compound; space group; case; method; remark; result
LiRhSe2; R3m; -; PET-MAD-S 1.6+D3(BJ) (machine-learned potential); -; E_f -0.82 eV/atom
Pb2GeSi; P3m1; -; DFT (PBEsol); -; E_f 0.35 eV/atom
K2ZnSe2; Ibam; -; HSE06 hybrid DFT; without LO-TO splitting; highest-frequency Γ mode without LO–TO splitting 221 cm-1
Ir2 Sc1 Ta1; Pm, monoclinic; -; SevenNet-l3i5 (machine-learned potential); -; E_f -0.80 eV/atom
Ga2NP; R3m; -; DFT (PBEsol); -; product of resistivity and electron mean free path along the c direction 189.5 10⁻¹⁶ Ω m²
Cd1 Hg2 S4 Zn1; Amm2, orthorhombic; -; HISS; -; calculated band gap 1.79 eV
Mg1 S3 Zn2; I-4m2, tetragonal; at p = 3 GPa; B1WC; -; calculated direct band gap 3.658 eV
CaY2TiO6; R3; -; DFT (PBEsol); doubtful; electron effective mass m* 3.74 mₑ
Au1 Ti1 Zr2; P42/mmc, tetragonal; -; WC; doubtful: it includes the strain energy of another functional's geometry; E_f -0.34 eV/atom
Ca1 Hg2 S5 Zn2; R3m, rhombohedral; -; HSE06 hybrid DFT; -; calculated direct band gap 1.702 eV
Al1 Cu2 Ta1; P4/mmm, tetragonal; lattice parameters set to TaCo2Al values; MGGAC; doubtful; density of states N(E) averaged over approximately EF ± 0.2 eV 0.441 states/eV per atom
B4 Ta1 Zr1; P6/mmm, hexagonal; periodic 1/1 multilayer; r2SCAN meta-GGA; -; "300 K lattice-scattering resistivity in the basal plane 5.952 μΩ-cm; c-axis ρe-ph at 300 K 7.348 μΩ-cm; electron-phonon coupling constant λ 0.391; mean free path le of conduction electrons at 300 K 14.99 nm"
Al1 Ca1 La2; P4/mmm, tetragonal; -; DFT (PBEsol); "doubtful: it relaxed to a cell whose proportions differ from the given one's by over 8%; without LO-TO splitting"; highest-frequency Γ mode without LO–TO splitting 215 cm-1
Cs1 In2 Rb3 Te4 Tl2; Pm, monoclinic; -; DFT-LDA; -; volume 38.8 Å³/atom
ordered In0.75Ga0.25Sb; I-42m, tetragonal; -; HSE06 hybrid DFT; -; volume 33.4 Å³/atom
Fe1 I4 Li1; I-4, tetragonal; -; PET-OMat-S (machine-learned potential); -; E_f -0.67 eV/atom